Computed values

With RPBE ΔSCF on r²SCAN+rVV10 geometries, we obtain for a surface W atom (bonded to H and 10 W, and to C of the adsorbate; level with the adsorbate-free surface's top heavy atom; one of 2 alike) beside the adsorbed product of the step NMe2* → NMe* + CH3* (earlier: NMe2 is adsorbed alone) on pristine W(110) (adsorption density 0.88 nm⁻²) (remark: its lab check passed, but had no case like this; the product may have lower forms) a core-level W 4f7/2 binding energy (from the Fermi level, calibrated to one measured line) of 31.24 eV and a core-level W 4f7/2 binding-energy shift (relative to the substrate's own line) of -0.15 eV.